Calculated properties

r2SCAN+rVV10 run on O vacancy near the interface of m-HfO₂(001) on a-SiO₂, 6.0 Å into the amorphous SiO2 from interface 1, total charge 0, reaction: Si-Si + HF → Si-F + H-Si (remark: one path at one site in one model; not checked against measurements) finished: energy of the initial state relative to the neutral site alone and HF in the gas = -0.43 eV, energy of the transition state relative to the neutral site alone and HF in the gas = 1.28 eV, energy of the final state relative to the neutral site alone and HF in the gas = -1.58 eV